First-principles data

At the PBE level, GdMgPd2 (space group Fm-3m) shows a heat of formation of -0.75 eV per atom.

At the r²SCAN level, VFeB3 (space group Cmcm) shows a maximum atomic magnetic moment μ_max of 1.55 μ_B, a μ_0M_s of 0.00 T, a spin polarization ratio at the Fermi energy (absolute value) of 0.0 % and a ferromagnetic stabilization energy relative to the lowest competing magnetic order of -21 meV per magnetic atom.

According to PBE, rhombohedral Ge1 Mn1 Te3 (space group R-3) has a magnetic moment of 0.68 μB/atom.

According to r2SCAN+rVV10, Zr3Pt4Sb4 (space group I-42m) has a heat of formation of -0.99 eV per atom.

At the r²SCAN level, EuRhCu4 (space group P-6m2) shows a magnetic moment of 1.13 μB/atom.

According to PBE, cubic ordered Hf0.5Ti0.5Mo2 (space group F-43m) has a mean atomic volume of 17.6 Å³/atom.

According to r2SCAN+rVV10, tetragonal Be4 La1 N4 Na1 (space group I4/mcm) has a shear modulus of elasticity of 46 GPa and a Young's modulus of elasticity of 118 GPa.

At the r²SCAN level, trigonal Al1 Cs1 O8 S2 (space group P-3) shows a calculated density of 3.33 g/cm^3, a decomposition energy (negative if stable) of -40 meV/atom and a cohesive energy (E_coh) of 4.81 eV per atom.

At the r2SCAN+U level, triclinic Ba1 Ge2 Ni2 O8 (space group P-1) shows a magnetic moment of 0.00 μB/atom.

At the r²SCAN level, orthorhombic In1 Li5 S4 (space group I222) shows a calculated density of 2.35 g/cm^3, a decomposition energy (negative if stable) of 49 meV/atom and a cohesive energy (E_coh) of 3.52 eV per atom.

According to r²SCAN, hexagonal As1 Li1 Sc1 (space group P63/mmc) has a mean atomic volume of 16.4 Å³/atom.

At the HSE06 level, tetragonal Be3 Se4 Zn1 (space group I-42m) shows a theoretical band gap E_g of 3.52 eV.

At the r²SCAN level, orthorhombic Al1 Ba1 Cu4 Ge3 (space group Cmcm) shows a magnetic moment of 0.00 μB/atom.

According to r²SCAN, Sc3P (space group Pnma) has a mean atomic volume of 20.6 Å³/atom.

According to r²SCAN, orthorhombic Ru2 Ta1 (space group Immm) has a bulk modulus B_0 of 275 GPa.

According to PBE, orthorhombic Al2 Co1 Mg1 (space group Cmcm) has a calculated density of 3.61 g/cm^3, a decomposition energy (negative if stable) of 104 meV/atom, a cohesive energy (E_coh) of 3.60 eV per atom and a density of states at the Fermi energy of 0.53 per eV per atom.